Within PBEsol, TlTaF6 [Fm-3m] is found to have a harmonic mean of the directional hole effective masses of 0.902 m_0, a G_Hill of 4.12 GPa, a modulus of elasticity (Hill average) of 11.39 GPa, a C11 of 38.05 GPa and a C12 of 4.98 GPa. Ga3P2Bi [P3m1] was studied in HSE06, where its theoretical band gap equals 0.00 eV. Within PBEsol, Ba2FeAg [R3m] is found to have a magnetization M of 0.00 μB per atom. AlBPSb [P3m1] (+2% biaxial strain in the (0001) plane) was studied in HSE06, where its theoretical band gap equals 1.36 eV. Al2Ru [Fddd] ([010] axis strained uniaxially by -1.5%) was studied in HSE06, where its softest optical mode frequency at q = 0 (negative if unstable) equals 132.8 cm⁻¹. Within LDA, S2V [P6_3/mmc] (remark: doubtful) is found to have a cell volume per atom of 15.1 Å³/atom. Pb3Mg2S5 [R-3m] was studied in HSE06, where its theoretical band gap equals 1.00 eV. Within r2SCAN, AlCu2ScSe4 [I-42m] ((001) in-plane biaxial strain of +1.5%) is found to have a cell volume per atom of 23.0 Å³/atom. Within PBEsol, MnSi2 [P6_422] (remark: without LO-TO splitting) is found to have a maximum zone-center phonon frequency (no LO-TO splitting) of 470 cm⁻¹. Pt3S5Te [Cm] was studied in r2SCAN+D3(BJ), where its mean Pt–neighbor distance (6 nearest neighbors) equals 2.443 Å. CdN2Si [I-42d] (+2.4% biaxial strain in (001), no Poisson relaxation) was studied in DD-RSH-CAM, where its theoretical smallest valence-to-conduction band gap at the same k-point equals 3.748 eV. Al5Ni4Ti [P4/mmm] was studied in PBEsol (remark: without LO-TO splitting), where its maximum zone-center phonon frequency (no LO-TO splitting) equals 373 cm⁻¹. Within r2SCAN, CSi7Sn2 [R3m] ((0001) in-plane biaxial strain of +1.5%) is found to have an ε_⊥ (normal to the (0001) plane) of -0.586 %. AlLaZn [Imma] was studied in HSE06, where its theoretical band gap equals 0.00 eV. Ba3HfO9TiZr [P3m1] ((0001) in-plane biaxial strain of +2%) was studied in r2SCAN, where its ΔE vs. the undeformed cell equals 11.74 meV per atom and its mean in-plane normal stress in the tension-positive convention equals 6.546 GPa. Within r2SCAN+rVV10, HfNbTe6Zr [P3m1] ((0001) in-plane biaxial strain of +1.6%) is found to have an ε_⊥ (normal to the (0001) plane) of -0.983 %.